First-principles data

Pt$_{2}$Co$_{7}$Y$_{3}$ [R$\bar{3}$m] / SevenNet-0 (machine-learned potential) / elastic constant C44: 33.29 GPa / Poisson's ratio (Hill average): 0.393 / longitudinal speed of sound in a polycrystal: 4.046 km/s / transverse speed of sound in a polycrystal: 1.698 km/s / elastic Debye temperature: 231.3 K